compound  space group  case  theory  remark  result  observed
triclinic In5AlAs4Sb2  P1, No. 1  neutral Cu_{i}, 24-atom host supercell  hybrid DFT (HSE06)  -  calculated gap between filled and empty levels 0.000 eV  -
monoclinic Ga2Al3AsSb4 (010) surface  Cm, No. 8  6.4 Å thick film  PET-OMat-S (machine-learned potential)  -  surface energy 0.53 J/m2  -
monoclinic Ag2AuGaF6  C2/m, No. 12  -  DFT-PBEsol  doubtful  hole mass (harmonic mean over directions) 2.183 m_e  -
tetragonal PdAl5  I4/mcm, No. 140  Ni_{Pd}, sublattice concentration 1/8  mBEEF  -  density of states within about 0.4 eV of the Fermi level 0.255 states/eV per atom  -
cubic MgScZrIr  F-43m, No. 216  Pb_{Mg}, sublattice concentration 1/8  SOGGA  -  calculated gap between filled and empty levels 0.000 eV  -
monoclinic Zr5Cu2Al  C2/m, No. 12  -  DFT (r2SCAN)  -  density of states within about 0.4 eV of the Fermi level 0.818 states/eV per atom  -
tetragonal V4FeGe3 (101) surface  I4/mcm, No. 140  8.5 Å thick film  r2SCAN+rVV10  doubtful  work function 4.58 eV  -
W  Im-3m  -  hybrid DFT (HSE06)  -  bulk modulus 332 GPa  bulk modulus 310 GPa (bcc, 298 K)
tetragonal In6P5As  P-4m2, No. 115  Si_{P} (site 3 of 3), sublattice concentration 1/10  DFT (r2SCAN)  -  lattice constant a 4.193 Å; lattice constant c 17.99 Å; mean distance from the doped site to its 4 nearest neighbours 2.576 Å; change in volume per atom 0.641 %  -
tetragonal VIr2 (001) surface  I4_1/amd, No. 141  17.3 Å thick film  DFT-PBEsol  -  work function 5.18 eV  -
Ti6CO2  Pnnm  (001) surface, 17.8 Å film  hybrid DFT (HSE06)  -  calculated band gap 0.00 eV  -
rhombohedral Ti2Se3 (10-11) surface  R-3c, No. 167  10.3 Å thick film  MACE-MPA-0 (machine-learned potential)  -  surface energy 0.65 J/m2  -
rhombohedral YSc2Pd4In (10-10) surface  R-3m, No. 166  6.7 Å thick film  DFT (r2SCAN)  -  density of states within about 0.2 eV of the Fermi level 0.692 states/eV per atom  -
tetragonal Zr4TaN4  I4/m, No. 87  -  r2SCAN+SOC  -  density of states within about 0.4 eV of the Fermi level 0.301 states/eV per atom  -
orthorhombic Sc2CrSbO8  Cmmm, No. 65  -  N12  -  largest spin moment on one atom 1.083 μB  -
hexagonal CaCdPb (10-10) surface  P-62m, No. 189  13.3 Å thick film  DFT (LDA)  -  calculated band gap 0.00 eV  -
MgZrZn2  Fm-3m  (110) surface, 6.9 Å film  PET-MAD-S 1.6 (machine-learned potential)  -  surface energy 1.29 J/m2  -
tetragonal CrAu8  I4/mmm, No. 139  Pt_{Au} (next to 10 Au and 2 Cr), sublattice concentration 1/24  MS-PBEl  doubtful  net spin moment of the cell 13.54 μB  -
hexagonal ScSe (scandium monoselenide)  P6_3/mmc, No. 194  neutral V_{Se} (site 1 of 2), 32-site supercell, μ_Sc at the Sc-rich limit  optB88-vdW  doubtful: it includes the strain energy of another functional's geometry  formation energy 0.73 eV  -
orthorhombic TiMo2Ge6  C222, No. 21  -  DFT (LDA)  -  density of states within about 0.4 eV of the Fermi level 0.408 states/eV per atom  -
orthorhombic NbCoAl (100) surface  Pnma, No. 62  6.0 Å thick film  DFT (r2SCAN)  -  density of states within about 0.2 eV of the Fermi level 0.999 states/eV per atom  -
tetragonal RuPtNi2 (100) surface  I-4m2, No. 119  7.3 Å thick film  hybrid DFT (HSE06)  -  work function 5.24 eV  -
orthorhombic La2PtNi4Sb3  C222, No. 21  Sn_{Sb} (5-fold site), sublattice concentration 1/9  DFT (r2SCAN)  -  lattice constant a 6.188 Å; lattice constant b 6.180 Å; lattice constant c 10.17 Å; mean distance from the doped site to its 5 nearest neighbours 2.580 Å; change in volume per atom 0.066 %  -
tetragonal CaMn4Ge6 (001) surface  I-42m, No. 121  4.4 Å thick film  DFT (r2SCAN)  -  density of states within about 0.2 eV of the Fermi level 0.691 states/eV per atom; spin polarisation near the Fermi level 1.90 %; largest spin moment on one atom 4.002 μB  -